First-principles data

[HSE06] alpha-Al2O3 (R-3c), Zr substitutional on Al adjacent to a C substitutional on O (ZrAl–CO), charge 0, spin 1/2, about C1 symmetry, nucleus: Al with 5 O at 1.87 to 2.05 Å and 1 C at 1.92 Å, 1.92 Å from the atom with the most spin (remark: the isotropic part lacks core polarization): a_iso(²⁷Al) = -35.3 MHz, axial part b of the aluminum-27 hyperfine interaction (A∥ = A_iso + 2b) = 0.54 MHz
[PBEsol on HSE06 geometries] wurtzite AlN (P63mc), Pd substitutional on Al (PdAl), charge 0, spin 3/2, about C3v symmetry, nucleus: Al with 4 N at 1.86 to 1.90 Å, 3.14 Å from the atom with the most spin, mean of 6 alike (remark: the isotropic part lacks core polarization): a_iso(²⁷Al) = 0.60 MHz, axial part b of the aluminum-27 hyperfine interaction (A∥ = A_iso + 2b) = 0.49 MHz